| Crystal | Symmetry | Case | Functional | Remark | Result |
|---|---|---|---|---|---|
| CdSnSSe | R-3m | - | PET-MAD-S 1.6 (machine-learned potential) | - | elastic tensor component C44 28.03 GPa; VRH Poisson's ratio 0.325; longitudinal sound velocity v_l (polycrystalline) 3.939 km s⁻¹; S-wave velocity of the polycrystalline material 2.006 km s⁻¹; θ_D^el 233.1 K |
| LaSe2 | Immm | - | r2SCAN0+SOC | - | mean atomic volume 30 Å3/atom |
| ZrAg2Au | I4/mmm | - | GGA-PBEsol | - | heat of formation -0.2 eV atom⁻¹ |
| D022 TaAl3 | I4/mmm | - | HSE06 hybrid DFT | - | electronic density of states near the Fermi level (within about 0.2 eV) 0.108 states/eV per atom |
| B1 MgSe | - | external pressure of 4.5 GPa | WC | - | mean atomic volume 19 Å3/atom |
| BaIrPdO6 | P312 | - | BLYP | - | electronic density of states near the Fermi level (within about 0.2 eV) 0.366 states/eV per atom; spin polarization P close to the Fermi level 6.30 %; largest atomic spin magnetic moment 1.301 μ_B |
| HgAu5Cu2 | I4/mmm | - | GGA-PBEsol | doubtful: the cell and its end members may not have kept one structure | Au3Cu–Hg3Cu mixing energy (Pm-3m endmembers as reference) -6.801 meV/atom |
| NbRh3Cd2 | P4/mmm | - | DFT-LDA | - | calculated E_gap 0.0 eV |
| TiMoSi4 | P4/mmm | - | WC | - | heat of formation -0.5 eV atom⁻¹ |
| Mn3Ge | I4/mmm | - | PBEsol+DMFT | not the ground state | largest persistent d-electron local moment in the paramagnet 2.015 μ_B; highest instantaneous on-site magnetic moment of the d electrons 2.627 μ_B |
| Ag2HgGeSe3Te | Cm | external pressure of 2 GPa | DFT-LDA | - | mean atomic volume 25 Å3/atom |
| La4Pt2CuAg5 | Fmm2 | - | HSE06 hybrid DFT | - | heat of formation -0.5 eV atom⁻¹ |
| CdSnSb2 | I-42d | - | r2SCAN meta-GGA | without LO-TO splitting | top zone-centre optical mode 179 1/cm |
| Mg2Hg3Se3Te2 | R3m | +3% isotropic strain within the (0001) plane | r2SCAN meta-GGA | - | strain component in the direction normal to (0001) -2.437 % |
| LaSc3InN5 | Imm2 | - | HSE06 hybrid DFT | - | mean atomic volume 13 Å3/atom |
| RhNiAg4 | Pmmm | lattice fixed to that of RhPdAg4 | r2SCAN meta-GGA | - | net magnetization 0.2 Bohr magnetons per atom |
| Zr2Nb2CO3 | Cmmm | - | GGA-PBEsol | - | calculated E_gap 0.0 eV |
| BaBi2S2O4 | C2 | - | evGW@r2SCAN | - | calculated E_gap 2.6 eV |
| BaAg2SiTe2SSe | Cm | - | r2SCAN meta-GGA | doubtful | one-third of the trace of the high-frequency dielectric tensor 7.057; long-wavelength index of refraction (isotropic average) 2.657 |
| SrAu2GaSn | Imm2 | - | PBEsol+D3 | doubtful: it includes the strain energy of another functional's geometry | heat of formation -0.6 eV atom⁻¹ |
| BaNi2Ti2O7 | I4/mmm | - | r2SCAN meta-GGA | not the ground state | net magnetization 0.3 Bohr magnetons per atom |
| Ag2HgSiSe3Te | Cm | -0.75% isotropic strain within the (001) plane | r2SCAN meta-GGA | - | energy difference ΔE with respect to the unstrained lattice 0.406 meV/atom; ⟨σ_∥⟩ (tension positive) -0.324 GPa |
| SrZnB2O5 | C2 | - | AFQMC | - | energy of cohesion 5.849 eV atom⁻¹ |
| MgCdS2 | R3m | +0.75% isotropic strain within the (0001) plane | r2SCAN meta-GGA | - | strain component in the direction normal to (0001) -0.626 % |
| MgIn2 | P-62m | - | r2SCAN meta-GGA | doubtful | electronic density of states near the Fermi level (within about 0.2 eV) 0.454 states/eV per atom |
| TiTa3C2 | P3m1 | - | GGA-PBEsol | without LO-TO splitting | top zone-centre optical mode 668 1/cm |
| Cs3Rb2CuSb2 | R-3m | +4.5% shear strain between [0001] and [11-20] | GGA-PBEsol | - | low-frequency dielectric constant 15 |
| PbSc2RuO6 | R3 | -1% isotropic strain within the (0001) plane | DFT-LDA | - | electronic density of states near the Fermi level (within about 0.2 eV) 0.512 states/eV per atom; spin polarization P close to the Fermi level -87.21 %; largest atomic spin magnetic moment 1.367 μ_B |
| Al5N2P2Sb | R3m | [11-20] axis strained uniaxially by +2.25% | r2SCAN+SOC | - | electronic density of states near the Fermi level (within about 0.2 eV) 0.153 states/eV per atom |
| ZrNbAlC | P-6m2 | - | GGA-PBEsol | - | S-wave velocity of the polycrystalline material 4.171 km s⁻¹; θ_D^el 551.9 K |
| ZrCu2Sn | Fm-3m | - | HSE06 hybrid DFT | - | electronic density of states near the Fermi level (within about 0.2 eV) 0.343 states/eV per atom; ⟨v_F⟩ 5.608 10⁵ m/s; Hill shear modulus 35.39 GPa; Hill-averaged Young's modulus 96.87 GPa; elastic tensor component C11 153.3 GPa; elastic tensor component C12 107.7 GPa |
| HgPb2I4 | C2/m | - | PET-OMAD-S (machine-learned potential) | - | Hill shear modulus 2.83 GPa; Hill-averaged Young's modulus 7.27 GPa; VRH Poisson's ratio 0.285; longitudinal sound velocity v_l (polycrystalline) 1.287 km s⁻¹; S-wave velocity of the polycrystalline material 0.706 km s⁻¹; θ_D^el 64.95 K |